| crystal | symmetry | system | functional | independent-particle refractive index in the long-wavelength limit | Δn(ω→0) in the IPA | experiment |
|---|---|---|---|---|---|---|
| LuMgFeO4 | R3m | gap: HSE06, wavelength: 193, thickness: 500 | r2SCAN+U with independent particles and HSE06's gap, at long wavelengths | 1.97 | 0.052 | - |
| Sr2ZrTi(BO3)4 | P-1 | gap: HSE06, wavelength: 589, thickness: 500 | r2SCAN with independent particles and HSE06's gap, at long wavelengths | 1.81 | 0.093 | - |
| cristobalite-like GeSe₂ | I-42d | gap: HSE06, wavelength: 589, thickness: 500 | r2SCAN+rVV10 with independent particles and HSE06's gap, at long wavelengths | 2.67 | 0.075 | GeSe2 (phase not stated): refractive index = 3.32 (at 589 nm, greatest principal value) |
| NdAsSe | Amm2 | gap: HSE06, wavelength: 589, thickness: 500 | r2SCAN+rVV10 with independent particles and HSE06's gap, at long wavelengths | 3.64 | 0.546 | - |
| La3ZnTiS7 | P63 | gap: HSE06, wavelength: 589, thickness: 30 | r2SCAN with independent particles and HSE06's gap, at long wavelengths | 2.55 | 0.262 | - |
| Ba₆PdTi₂O₁₁ | Immm | gap: HSE06, wavelength: 589, thickness: 500 | r2SCAN with independent particles and HSE06's gap, at long wavelengths | 2.12 | 0.099 | - |
| MnAl₂Sb₂Te | P3m1 | gap: HSE06, wavelength: 248, thickness: 500 | r2SCAN+rVV10 with independent particles and HSE06's gap, at long wavelengths | 2.95 | 0.015 | - |
| RbTeO₃ | I4mm | gap: HSE06, wavelength: 589, thickness: 500 | r2SCAN with independent particles and HSE06's gap, at long wavelengths | 2.18 | 0.491 | - |